Calculations on GeSn (Fm-3m) with PBEsol yield an electronic DOS in a window of about ±0.2 eV centered on the Fermi energy of 0.525 states/eV per atom, a ⟨vF⟩ of 13.37 10⁵ m/s, a Hill shear modulus of 20.42 GPa, a polycrystalline Young's modulus (Hill) of 55.52 GPa, a stiffness matrix element C11 of 146.9 GPa and a stiffness matrix element C12 of 25.17 GPa. Calculations on Hf4Mo2BN (P-3m1) (under 16 GPa pressure) with revTPSS yield an electronic DOS in a window of about ±0.2 eV centered on the Fermi energy of 0.779 states/eV per atom. Calculations on body-centered cubic titanium with LDA yield an electronic DOS in a window of about ±0.2 eV centered on the Fermi energy of 2.012 states/eV per atom and a ⟨vF⟩ of 3.254 10⁵ m/s. With PBEsol, we obtain for CdSnSTe (P3m1) (on the lattice of CdHgSTe) (remark: doubtful) an electronic DOS in a window of about ±0.2 eV centered on the Fermi energy of 0.117 states/eV per atom. Calculations on IrCu2Al (R3m) (at 7.5 GPa) with LDA yield an electronic DOS in a window of about ±0.2 eV centered on the Fermi energy of 0.430 states/eV per atom. With PBEsol, we obtain for Ag7Cd (Cmmm) (ε_biax = +2% in the (010) plane) an electronic DOS in a window of about ±0.2 eV centered on the Fermi energy of 0.259 states/eV per atom and an average in-plane stress (tensile positive) of 1.593 GPa. Calculations on CuCo2AlO4 (C2/m) with PBEsol yield an electronic DOS in a window of about ±0.2 eV centered on the Fermi energy of 0.335 states/eV per atom. With LDA, we obtain for Pb2TeS (Imma) (with the lattice vectors of In2TeS) an electronic DOS in a window of about ±0.2 eV centered on the Fermi energy of 0.287 states/eV per atom.